InZr5S8 (C2/m) was studied in DFT-r2SCAN (remark: metallic, and in good metals electrons carry most of the heat), where its Pugh's ratio B/G equals 1.89, its speed of longitudinal sound waves equals 4.65 km/s, its shear-wave speed cs equals 2.59 km/s, its average sound velocity equals 2.89 km/s, its Debye temperature equals 306 K and its minimum lattice contribution to the thermal conductivity equals 0.70 W/(m·K).